Simulation summary

the reaction Ti(N(CH3)2)(NH2)* → Ti(N(CH3)2)* + NH2* on N/Ti-terminated TiN(100) was studied in rev-vdW-DF2 (remark: the saddle has no imaginary mode on a rigid slab), where its Ti–N distance in the transition state, breaking bond equals 3.37 angstrom, its net charge on the adsorbate at the saddle point (Bader partitioning) equals -0.29 e and its ΔZPE‡ (forward) equals -0.01 eV.